DFT results

* SiHN(C(CH₃)(NCH₃))(CH₃) at the Si-terminated CoSi₂ (111) surface: optB88-vdW//rev-vdW-DF2 (remark: the same calculation in rev-vdW-DF2 missed its lab check) formation energy ΔEf with respect to gaseous CH₄, NH₃, SiH₄ and H₂ 2.28 eV
* Ru(tmm) adsorbed on Ru(0001), tmm: trimethylenemethane: optB88-vdW//rev-vdW-DF2 (remark: the same calculation in rev-vdW-DF2 missed its lab check) formation energy referenced to solid Ru and gas-phase CH₄ and H₂ 3.86 eV
* cyclo[CH₂CH₂CH₂CH₂CH₂CH]/RuAl(100) adsorption system (Al-terminated surface): rev-vdW-DF2 (remark: this method missed its lab check) E_form using CH₄ gas and H₂ gas as references 3.67 eV
* N on O's site in amorphous In-Zn oxide (In:Zn = 1:3), at an O site originally bonded to Zn at 1.92 Å, Zn at 2.15 Å, In at 2.17 Å, In at 2.43 Å, Fermi level at the conduction band minimum, against ½N2 and ½O2: hybrid DFT (HSE06) (remark: a learned potential made the glass; not checked against measurements, and a related check on crystals missed; one site in one model; includes a lasting rearrangement of the glass) formation energy in charge state -1 3.91 eV
* Al(CH3)2BrCl adsorbed on Al-terminated γ-TiAl(110): r2SCAN+rVV10//rev-vdW-DF2 (remark: the same calculation in rev-vdW-DF2 missed its lab check; the slab's lower magnetic state isn't used) reaction energy of formation from solid aluminum and the gases HBr, CH₄, HCl and H₂ -2.53 eV
* N_ad on the Al/Ni-terminated (110) facet of NiAl: RPBE//rev-vdW-DF2 (remark: the same calculation in rev-vdW-DF2 missed its lab check) E_form using NH₃ gas and H₂ gas as references 0.94 eV
* single-atom Si adsorbate on the W(110) facet: RPBE//rev-vdW-DF2 (remark: the same calculation in rev-vdW-DF2 missed its lab check) E_form using SiH₄ gas and H₂ gas as references -1.03 eV
* Mo(NH₂)(HF)F₃ adsorbate on the mixed molybdenum/nitrogen termination of beta-Mo₂N(001): optB88-vdW//rev-vdW-DF2 (remark: the same calculation in rev-vdW-DF2 missed its lab check) E_form using solid Mo and HF, NH₃ and H₂ gases as references -5.80 eV
* Al(CH₃)₃Br on Al-terminated Al₃Ti(110): r2SCAN+rVV10//rev-vdW-DF2 (remark: the same calculation in rev-vdW-DF2 missed its lab check) E_form using solid Al and HBr, CH₄ and H₂ gases as references -0.07 eV
* F interstitial in an amorphous Ga-Zn mixed oxide (Ga:Zn = 2:1 by moles of metal), fluoride site at q = -1, F–Ga bond lengths 2.05 and 2.05 Å, Fermi level at the CBM, referenced to ½F₂: DFT (r2SCAN) (remark: a learned potential made the glass; not checked against measurements; one site in one model) formation energy in charge state -1 -3.38 eV
* amorphous In₂O₃ containing one interstitial N₂ molecule, mean over positions adjacent to cavities, electron chemical potential at the CBM, measured from N₂ gas: HSE06 (relaxed in HSE06) (remark: a learned potential made the glass; not checked against measurements; without dispersion) formation energy in charge state 0 1.46 eV
* SiH₂I on Si-terminated TiSi(210) (b < c < a setting): rev-vdW-DF2 (remark: this method missed its lab check; some starts fell apart, so it may be short-lived) formation energy E_f with respect to gaseous SiH₄, HI and H₂ -2.16 eV
* MoF₂ on F/Mo(110) at an F precoverage of 3.6 atoms/nm², lateral cell area: 1.12 nm²: RPBE//rev-vdW-DF2 (remark: the same calculation in rev-vdW-DF2 missed its lab check on clean surfaces) formation energy referenced to solid Mo and gas-phase HF and H₂ -1.46 eV, adsorption energy difference from the bare surface (positive if weaker) -0.04 eV
* acac adsorbed on Ir(211), acac: acetylacetonate: rev-vdW-DF2 (remark: this method missed its lab check) formation energy E_f with respect to gaseous CH₄, H₂O and H₂ 3.18 eV
* V_Si near the Si₃N₄/Si(001) interface, 3.8 Å inside the Si as measured from interface 2, site with 4 bonds to Si, EF = 0 (VBM of Si), relative to elemental Si: DFT (r2SCAN) (remark: one site in one model; includes a wider rearrangement of the stack; not converged with the cell's size; not checked against measurements) defect formation energy in charge state +1 3.30 eV
* AlH(CH₃)₂Cl on the mixed aluminum/cobalt-terminated CoAl (110) surface: optB88-vdW//rev-vdW-DF2 (remark: the same calculation in rev-vdW-DF2 missed its lab check; some starts fell apart, so it may be short-lived) E_form using solid Al and CH₄, HCl and H₂ gases as references -1.95 eV
* Cl_O defect in a-In-Ga-Zn-O with a cation ratio of In:Ga:Zn = 1:1:2, O site, original bond lengths Ga–O 1.90 Å, Zn–O 2.08 and 2.25 Å, In–O 2.09 Å, EF at the CBM, referenced to ½Cl₂ and ½O₂: DD-PBE0 (remark: a learned potential made the glass; not checked against measurements; one site in one model) formation energy in charge state +1 2.05 eV
* Co(CO) adsorbed on Co/Si-terminated CoSi(100) precovered with 8.5 SiCl per nm², 1.17 nm² cell: RPBE//rev-vdW-DF2 (remark: the same calculation in rev-vdW-DF2 missed its lab check on clean surfaces; the layer rearranges into a higher form than its reference, and a lower one may exist; the search may have missed a lower arrangement of the layer) E_form using solid Co and CH₄, H₂O and H₂ gases as references 1.80 eV, adsorption energy difference from the bare surface (positive if weaker) -0.17 eV
* defect of charge +2 consisting of holes self-trapped as a peroxide in a loosely packed amorphous InGaZnO₄ network of density 5.24 g/cm³, localized within a few Å of a VBM O site, initial d(O–In) = 2.06, 2.08, 2.09 Å, EF = E_CBM, vs. the pristine film: hybrid DFT (HSE06) (remark: a learned potential made the glass; not checked against measurements, and a related check on crystals missed; one site in one model; includes a lasting rearrangement of the glass) formation energy in charge state +2 3.16 eV
* Al(N(CH3)2)Cp adsorbed on Al-terminated θ-CuAl2(001): RPBE//rev-vdW-DF2 (remark: the same calculation in rev-vdW-DF2 missed its lab check) E_form using solid Al and CH₄, NH₃ and H₂ gases as references 8.01 eV
* Ti(N(CH3)2)2(NH2) adsorbed on N/Ti-terminated TiN(100): optB88-vdW//rev-vdW-DF2 (remark: the same calculation in rev-vdW-DF2 missed its lab check) E_form using solid Ti and CH₄, NH₃ and H₂ gases as references -0.06 eV
* CH₃N(CH₂)NH₂ on Co(0001): r2SCAN+rVV10//rev-vdW-DF2 (remark: the same calculation in rev-vdW-DF2 missed its lab check) formation energy E_f with respect to gaseous CH₄, NH₃ and H₂ 2.74 eV
* SiFI adsorbed at the (011) face of PtSi with Si termination (axis convention b < a < c): RPBE//rev-vdW-DF2 (remark: the same calculation in rev-vdW-DF2 missed its lab check) formation energy ΔEf with respect to gaseous HF, SiH₄, HI and H₂ -1.82 eV
* Cl on O's site in amorphous In-Ga-Zn oxide (In:Ga:Zn = 1:2:1), at an O site originally bonded to Ga at 1.86 Å, In at 2.06 Å, In at 2.16 Å, Fermi level at the conduction band minimum, against ½Cl2 and ½O2: DD-PBE0 (remark: a learned potential made the glass; not checked against measurements; one site in one model; may include the glass's own relaxation) formation energy in charge state +1 2.39 eV